Crystal  Theory  Remark  Thermochemical threshold E<sub>th</sub>(0 K) [eV]
gas-phase dissociative electron attachment e⁻ + TiCl(OMe) → TiCl⁻ + OCH3  PBE0-D3(BJ)//ωB97X-D3(BJ)  not checked against measurements  3.65
the gas-phase dissociative electron attachment e⁻ + Mo(NtBu)F → MoF + NtBu⁻  r²SCAN-D4//ωB97X-D3(BJ)  not checked against measurements  4.42